Crystal & Space group & Functional & Result \\
\hline
K3NaMg2Sn2 & Pm, No. 6 & r²SCAN & E_form -0.2 eV per atom \\
RhCuGa6 & Cmmm, No. 65 & r²SCAN & mean net atomic charge of Rh from Bader analysis -0.93 e; mean net atomic charge of Cu from Bader analysis -0.20 e; mean net atomic charge of Ga from Bader analysis 0.19 e \\
BiPuO4 & I4_1/amd, No. 141 & r²SCAN+U & intensity reflection coefficient at 450 nm 19 %; intensity reflection coefficient at 550 nm 18 %; intensity reflection coefficient at 633 nm 14 %; intensity reflection coefficient at 650 nm 14 % \\
Ti3NbB4 & Amm2 & r²SCAN & elastic tensor component C44 200 GPa; elastic tensor component C55 200 GPa; elastic tensor component C66 246 GPa \\
AuAsTeO6 & P-31c, No. 163 & r²SCAN & Au 5d orbital occupancy per atom 9.8; gold 5d band centre (filled states only, Fermi level at zero) -1.21 eV; As 4s orbital occupancy per atom 0.7; arsenic 4s band centre (filled states only, Fermi level at zero) -11.66 eV; As 4p orbital occupancy per atom 1.2; arsenic 4p band centre (filled states only, Fermi level at zero) -7.45 eV \\
Ca4MgSn3 & I4/mcm, No. 140 & r²SCAN & Sn 5s orbital occupancy per atom 1.7; tin 5s band centre (filled states only, Fermi level at zero) -6.71 eV; Sn 5p orbital occupancy per atom 4.2; tin 5p band centre (filled states only, Fermi level at zero) -1.29 eV \\
Na2Mn(PO4)F & P21/c & HSE & theoretical electronic band gap 5.0 eV \\
La4C2S & R-3m & r²SCAN+rVV10 & calculated density 5.64 g/cm³ \\
SrLa2WO7 & P2_1/c, No. 14 & r²SCAN & DOS effective mass md* of the conduction band 4.9 m_e; conduction-band effective DOS at room temperature 2.7e+20 cm⁻³; energy offset of the second conduction band from the first 0.00 eV; hole effective mass 7.3 m_e; hole density-of-states effective mass 8.4 m_e; effective density of states at the valence band edge at room temperature 6.1e+20 cm⁻³ \\
MgTiCo2 & Fm-3m, No. 225 & r²SCAN & absorption cross section per particle volume (C_abs/V) for a small sphere immersed in water, 400 to 700 nm 10 μm²/μm³; absorption cross section per particle volume (C_abs/V) for a small sphere immersed in water, 700 to 1350 nm 4.9 μm²/μm³ \\
CoSnF6·6H2O & P-1, No. 2 & r²SCAN+U+rVV10 & closest O–H contact distance 0.97 angstrom; closest H–F contact distance 1.72 angstrom; closest Sn–F contact distance 1.97 angstrom; closest Co–O contact distance 2.07 angstrom \\
Ta3Se4 & C2/m, No. 12 & r²SCAN & elastic tensor component C46 15.1 GPa \\
Sc7Sn3C2 & Cmmm, No. 65 & r²SCAN & E_form -0.8 eV per atom \\
PtRuO4 & Cmmm, No. 65 & r²SCAN & interband ε2 at 3 eV 8.5; interband ε2 at 5 eV 5.5 \\
KCuVBr5 & C2/c, No. 15 & r²SCAN+U+rVV10 & DOS effective mass md* of the conduction band 1.6 m_e; conduction-band effective DOS at room temperature 5e+19 cm⁻³; energy separation to the next conduction band of the same spin 0.03 eV; energy distance to the bottom of the conduction band of opposite spin 1.85 eV; hole effective mass 1.5 m_e; hole density-of-states effective mass 0.74 m_e \\
Ca2CuRh3O8 & Cm, No. 8 & r²SCAN+U & mean net atomic charge of Ca from Bader analysis 1.59 e; mean net atomic charge of Cu from Bader analysis 1.04 e; mean net atomic charge of Rh from Bader analysis 1.44 e; mean net atomic charge of O from Bader analysis -1.07 e \\
CdSb2 & Pna2_1, No. 33 & r²SCAN+rVV10 & elastic tensor component C11 59.8 GPa; elastic tensor component C12 30.7 GPa; elastic tensor component C13 29.6 GPa; elastic tensor component C22 56.0 GPa; elastic tensor component C23 33.2 GPa; elastic tensor component C33 56.6 GPa \\
Rb2HfH6 & Ama2 & r²SCAN & shear elastic modulus 18.1 GPa; modulus of elasticity 46.2 GPa; transverse contraction ratio 0.28; calculated density 4.61 g/cm³; K 33.9 GPa; elastic anisotropy index Aᵁ 1.9 \\
ScVCl6 & C2/c & r²SCAN+U+rVV10 & energy above the convex hull 8 meV atom⁻¹; calculated density 2.63 g/cm³ \\
Mg8Au2Al & Imm2, No. 44 & r²SCAN & theoretical electronic band gap 0.0 eV \\
Sr3CrN4 & Pbca, No. 61 & r²SCAN & energy above the convex hull 0.0 meV atom⁻¹; cohesive energy Ec 4.59 eV per atom; calculated density 4.51 g/cm³ \\
BaCuCrSe3 & P2_1/m, No. 11 & r²SCAN & electron effective mass along the b axis 1.2 m_e; effective electron mass in the c direction 6.1 m_e; me* (⊥ bc) 22 m_e \\
SrLa3As4 & P2/c, No. 13 & r²SCAN+rVV10 & bulk resistivity times mean free path along the axis where the product is largest 26.6 ×10⁻¹⁶ Ω m² \\
Cu2HgSiTe2Se2 & Fmm2, No. 42 & r²SCAN+rVV10 & elastic tensor component C44 31.7 GPa; elastic tensor component C55 29.9 GPa; elastic tensor component C66 15.6 GPa \\